1. monoclinic Ni₃Sc₃Si in C2/m, #12: DFT-r2SCAN ρλ figure of merit along the worst transport axis 39.7 ×10⁻¹⁶ Ω m²
2. hexagonal Zn₅Ca in P6/mmm, #191: DFT-r2SCAN ρλ figure of merit along the worst transport axis 12.9 ×10⁻¹⁶ Ω m²
3. orthorhombic Ta₃Ag₂TeS₆ in Amm2, #38: DFT-r2SCAN ρλ figure of merit along the worst transport axis 53.3 ×10⁻¹⁶ Ω m²
4. monoclinic AlIn₃La₃ in C2/m, #12: DFT-r2SCAN ρλ figure of merit along the worst transport axis 62.0 ×10⁻¹⁶ Ω m², degree of spin polarization of the current 23 %
5. orthorhombic Ga₆Co₆Hf in Immm, #71: DFT-r2SCAN ρλ figure of merit along the worst transport axis 110 ×10⁻¹⁶ Ω m²
6. Y3Cu4Ge4 in Immm: DFT-r2SCAN ρλ figure of merit along the worst transport axis 28.6 ×10⁻¹⁶ Ω m²
7. trigonal HgAg₂Cs₃Cl₉ in P-3m1, #164: r2SCAN+rVV10 ρλ figure of merit along the worst transport axis 52.0 ×10⁻¹⁶ Ω m²
8. tetragonal Al₂Pd₅Ca₃ in P4/mbm, #127: DFT-r2SCAN ρλ figure of merit along the worst transport axis 17.1 ×10⁻¹⁶ Ω m²
9. RhIr3Si4 in Pm: DFT-r2SCAN ρλ figure of merit along the worst transport axis 115 ×10⁻¹⁶ Ω m², degree of spin polarization of the current 37 %
10. orthorhombic CuNiZr in Cmcm, #63: DFT-r2SCAN ρλ figure of merit along the worst transport axis 16.7 ×10⁻¹⁶ Ω m²
11. La2MnIr3Ge4 in P-4m2: DFT-r2SCAN ρλ figure of merit along the worst transport axis 89.9 ×10⁻¹⁶ Ω m²
12. ZrTa4Nb5 in P4/mmm: DFT-r2SCAN ρλ figure of merit along the worst transport axis 12.0 ×10⁻¹⁶ Ω m²